amorphous Si52H48 at 2.115 g/cm³ by r2SCAN+rVV10 (remark: a learned potential made the glass) -> specific heat capacity in the harmonic approximation at 100 K 0.336 J/g·K, specific heat capacity in the harmonic approximation at 150 K 0.522 J/g·K, specific heat capacity in the harmonic approximation at 200 K 0.690 J/g·K, specific heat capacity in the harmonic approximation at 250 K 0.829 J/g·K, specific heat capacity in the harmonic approximation at 300 K 0.940 J/g·K, specific heat capacity in the harmonic approximation at 400 K 1.10 J/g·K
glassy Fe0.59Ni0.17B0.24 by DFT (r2SCAN) (remark: a learned potential made the glass) -> specific heat capacity in the harmonic approximation at 500 K 0.513 J/g·K, specific heat capacity in the harmonic approximation at 600 K 0.523 J/g·K
amorphous Si72Mg28 oxynitride with 40% N by r2SCAN+rVV10 (remark: a learned potential made the glass) -> specific heat capacity in the harmonic approximation at 500 K 0.993 J/g·K, specific heat capacity in the harmonic approximation at 600 K 1.06 J/g·K
Ge0.24As0.25Te0.51 glass by r2SCAN+rVV10 (remark: a learned potential made the glass) -> specific heat capacity in the harmonic approximation at 100 K 0.186 J/g·K, specific heat capacity in the harmonic approximation at 150 K 0.214 J/g·K, specific heat capacity in the harmonic approximation at 200 K 0.227 J/g·K, specific heat capacity in the harmonic approximation at 250 K 0.234 J/g·K, specific heat capacity in the harmonic approximation at 300 K 0.237 J/g·K, specific heat capacity in the harmonic approximation at 400 K 0.241 J/g·K
glassy Fe0.66Co0.11Mo0.1B0.13 by DFT (r2SCAN) (remark: a learned potential made the glass) -> specific heat capacity in the harmonic approximation at 100 K 0.225 J/g·K, specific heat capacity in the harmonic approximation at 150 K 0.311 J/g·K, specific heat capacity in the harmonic approximation at 200 K 0.360 J/g·K, specific heat capacity in the harmonic approximation at 250 K 0.389 J/g·K, specific heat capacity in the harmonic approximation at 300 K 0.407 J/g·K, specific heat capacity in the harmonic approximation at 400 K 0.428 J/g·K
amorphous B50Si50 oxynitride with 8% N by r2SCAN+rVV10 (remark: a learned potential made the glass) -> specific heat capacity in the harmonic approximation at 500 K 1.08 J/g·K, specific heat capacity in the harmonic approximation at 600 K 1.16 J/g·K
Sn0.52Ge0.28W0.2O2.2 glass by r2SCAN+rVV10 (remark: a learned potential made the glass) -> specific heat capacity in the harmonic approximation at 500 K 0.453 J/g·K, specific heat capacity in the harmonic approximation at 600 K 0.471 J/g·K
In0.4Sn0.23Zn0.23W0.14O1.71 glass by r2SCAN+rVV10 (remark: a learned potential made the glass) -> specific heat capacity in the harmonic approximation at 500 K 0.429 J/g·K, specific heat capacity in the harmonic approximation at 600 K 0.443 J/g·K
La0.4Ta0.35Al0.25O1.85 glass by r2SCAN+rVV10 (remark: a learned potential made the glass) -> specific heat capacity in the harmonic approximation at 100 K 0.151 J/g·K, specific heat capacity in the harmonic approximation at 150 K 0.220 J/g·K, specific heat capacity in the harmonic approximation at 200 K 0.274 J/g·K, specific heat capacity in the harmonic approximation at 250 K 0.314 J/g·K, specific heat capacity in the harmonic approximation at 300 K 0.344 J/g·K, specific heat capacity in the harmonic approximation at 400 K 0.384 J/g·K
In0.06As0.1Te0.76Se0.08 glass by r2SCAN+rVV10 (remark: a learned potential made the glass) -> specific heat capacity in the harmonic approximation at 500 K 0.210 J/g·K, specific heat capacity in the harmonic approximation at 600 K 0.211 J/g·K
amorphous Co84B8Ta4Zr4 by DFT (r2SCAN) (remark: a learned potential made the glass) -> specific heat capacity in the harmonic approximation at 500 K 0.391 J/g·K, specific heat capacity in the harmonic approximation at 600 K 0.396 J/g·K
Ge0.16As0.31Se0.53 glass by r2SCAN+rVV10 (remark: a learned potential made the glass) -> specific heat capacity in the harmonic approximation at 500 K 0.319 J/g·K, specific heat capacity in the harmonic approximation at 600 K 0.321 J/g·K